DFT results

When triclinic MnScTiO5 (P-1, triclinic) is calculated with r²SCAN+U, the maximum magnetic moment on an individual atom is 3.29 μB, the saturation magnetic polarisation J_s is 0.00 T and the energy gain of the FM state over the most stable alternative spin configuration is -3 meV per magnetic atom.
When cubic CaRu2 (Fd-3m, cubic) is calculated with r2SCAN meta-GGA, the maximum magnetic moment on an individual atom is 0.98 μB, the saturation magnetic polarisation J_s is 0.41 T, the Fermi-level spin polarization magnitude is 8 % and the energy gain of the FM state over the most stable alternative spin configuration is 49.8 meV per magnetic atom.